Computed values

Zr3SnN (zirconium tin nitride) [#63], C substitutional on N, 1 out of 6 | r²SCAN | substitution energy E_sub 1.57 eV